Computed values

- glassy SnO2, reaction Sn-O + NH3 → Sn-NH2 + H-O of one molecule with one Sn-O bond, prior to the molecule's arrival, at one 2.01 Å Sn–O bond chosen for a low transition state, attacked Sn bonded to 6 O, leaving O bonded to 3 Sn at 132° and 138° to it: r2SCAN+rVV10 (remark: a learned potential made the glass) net atomic charge on the attacked Sn (Bader) 2.56 e, q_Bader(leaving O) -1.26 e